DFT results

A (001) surface slab of Hg (approximately 8 Å thick) was studied in WC, where its electron affinity equals 4.04 eV. As2CrO6 (P-31m, trigonal) was studied in GGA-PBEsol (remark: doubtful), where its spin polarisation near the Fermi level equals 46.56 % and its largest spin moment on one atom equals 3.386 μB. Within GGA-PBEsol, germanium substituting for silicon in α-cristobalite SiO2 (P41212, tetragonal) (sublattice concentration 1/8) is found to have a calculated widest gap near the Fermi level of 5.728 eV and a calculated gap between filled and empty levels of 5.728 eV. When undoped SiO2 (amorphous, fused silica) is measured, the band gap is 9.0 eV (298 K). Within GGA-PBEsol, Mg4In8Sb3As (Cm, monoclinic) is found to have a density of 6.052 g/cm³, a mean distance to the nearest neighbour of 2.891 Å, a lattice constant a of 10.94 Å, a lattice constant b of 8.117 Å, a lattice constant c of 9.535 Å and a β of the conventional cell of 109.4 °. Within GGA-PBEsol, CsAuBr3 perovskite (I4/mmm, tetragonal) is found to have a calculated band gap of 0.00 eV. In experiments on it, the band gap is 1.6 eV. Zr4AlPb (11-20) (P-6m2, hexagonal) (5.0 Å thick film) was studied in GGA-PBEsol, where its work function equals 4.10 eV. Within GGA-PBEsol, the (11-20) surface of O3-NaRhO2 (R-3m) (9.4 Å film) is found to have a mean distance to the nearest neighbour of 2.094 Å, a distance between the film's outermost nuclei of 8.122 Å and a shortest distance between two atoms of 1.967 Å. Within LDA, Ga2AlInSb4 (Pm, monoclinic) is found to have a density of 5.440 g/cm³, a mean distance to the nearest neighbour of 2.644 Å, a mean distance from Al to its 4 nearest neighbours of 2.649 Å and a mean distance from In to its 4 nearest neighbours of 2.747 Å. Carbon substituting for silicon in zinc-blende SiGe (sublattice concentration 1/16) was studied in SCAN, where its calculated widest gap near the Fermi level equals 0.519 eV and its calculated gap between filled and empty levels equals 0.519 eV. In the lab, Si0.5Ge0.5 (alloy, amorphous) shows an optical gap of 1.45 eV (film, hydrogenated a-Si,Ge:H, about 50 at.% Ge, glow discharge, Tauc plot). Within HSE03, the (100) surface of rutile GeO2 (P42/mnm) (4.4 Å film) is found to have an electron affinity of 5.65 eV. Within GGA-PBE, BAl3N4 (Cm, monoclinic) is found to have a volume of 9.4 Å³ per atom. Ga4AlAs5 (Imm2, orthorhombic) was studied in GGA-PBEsol, where its hole mass (harmonic mean over directions) equals 0.100 m_e. Within r²SCAN, TaMoN2 (10-10) (P-3m1, trigonal) (5.0 Å thick film) (remark: doubtful: it includes the strain energy of another functional's geometry) is found to have a surface energy of 2.03 J/m². NaI (001) (Fm-3m, cubic) (12.8 Å thick film) was studied in PET-OMat-S (machine-learned potential), where its surface energy equals 0.08 J/m². Neutral antisite copper on the calcium sublattice in CaCu5 (P6/mmm, hexagonal) (36-atom host supercell) was studied in GGA-PBE, where its density of states within about 0.4 eV of the Fermi level equals 0.381 states/eV per atom. Within r²SCAN, YB4 (100) (P4/mbm, tetragonal) (7.1 Å thick film) (remark: doubtful) is found to have a density of states within about 0.2 eV of the Fermi level of 0.183 states/eV per atom. PbSnO2Cl2 (Pc, monoclinic) was studied in optB88-vdW, where its calculated band gap equals 2.20 eV. Within GGA-PBEsol, titanium substituting for indium in NaInSe2 (R-3m, rhombohedral) (doped with 14.3% titanium) is found to have a largest spin moment on one atom of 0.580 μB. Indium substituting for molybdenum (site 3 of 4) in Mo4S7Se (P3m1, trigonal) (sublattice concentration 1/16) was studied in optB88-vdW, where its calculated widest gap near the Fermi level equals 0.383 eV and its calculated gap between filled and empty levels equals 0.000 eV. Within GGA-PBEsol, BaTe2S (P-421m, tetragonal) is found to have a formation energy of -0.86 eV per atom. Within r²SCAN, NbN (I41md, tetragonal) is found to have a lattice constant a of 2.904 Å and a lattice constant c of 10.31 Å. Within GGA-PBE, neutral boron in an interstitial position in IrCu (R-3m, rhombohedral) (32-atom supercell, Cu-rich conditions) (remark: doubtful: it includes the strain energy of another functional's geometry) is found to have a formation energy of 0.33 eV. Within PBE+D4, a sheet of ZnSiCS (R3m) (3 layers) (remark: doubtful) is found to have a work function of 3.76 eV. Sn2Si3CGe4 (Cm, monoclinic) was studied in PW91 (remark: doubtful: it includes the strain energy of another functional's geometry), where its formation energy equals 0.26 eV per atom. TaN (P-62m, hexagonal) was studied in optB88-vdW (remark: doubtful: it includes the strain energy of another functional's geometry), where its formation energy equals -1.56 eV per atom. In the lab, TaN (phase not stated) shows a formation enthalpy of -252.3 kJ/mol (298 K). The (11-20) surface of Mg2PCl (P3m1) (5.9 Å film) was studied in TPSS, where its ionization energy equals 4.94 eV. Ba3P (P-31m, trigonal) was studied in GGA-PBEsol, where its density of states within about 0.4 eV of the Fermi level equals 1.368 states/eV per atom. A neutral nitrogen vacancy defect (site 1 of 6) in Ta5NbN6 (Pm, monoclinic) (24-atom host supercell) was studied in GGA-PBEsol, where its density of states within about 0.4 eV of the Fermi level equals 0.228 states/eV per atom. Pb2SeSO6 (Pm, monoclinic) was studied in GGA-PBEsol, where its transverse speed of sound in a polycrystal equals 1.709 km/s, its elastic Debye temperature equals 231.5 K and its energy of mixing from PbSO3 and PbSeO3 in the P21/m structure equals -0.102 meV/atom. Within HSE, an ultrathin sheet of rucklidgeite (PbBi2Te4) (1 ML) is found to have a calculated smallest direct gap of 1.624 eV. Within LDA, GaAl2PAs2 (I-4m2) is found to have a calculated band gap of 1.17 eV. Within r²SCAN, a (100) surface slab of HfO2 (≈12 Å thick, O → Se substitution at the outermost O sites) is found to have a calculated smallest direct gap of 0.704 eV.